DFT results

| formula | space group | system | theory | result |
|---|---|---|---|---|
| Sr2N (strontium nitride) | No. 166 | - | PW91 | density of states within about 0.2 eV of the Fermi level 0.330 states/eV per atom; mean Fermi velocity 4.594 10⁵ m/s |
| Sc2MnSe4 | Fd-3m | -3% uniaxial strain along [001] | PBEsol | volume 23 Å³ per atom |